LDA predicts that φ-AgIn2 (I4/mcm) (+0.75% uniaxial strain along [001]) has a calculated electronic band gap of 0.00 eV. Experiment gives unstrained AgIn2 (C16, I4/mcm) a band gap of 0 eV (a metal, no gap).